First-principles data

formula & functional & remark & adsorption energy E$_{ads}$ (negative = bound) [eV] & formation energy relative to Zn(s) [eV] \\
\hline
atomic Zn adsorbed on Rh(111) & RPBE//rev-vdW-DF2 & the same calculation in rev-vdW-DF2 missed its lab check & -1.21 & -0.48 \\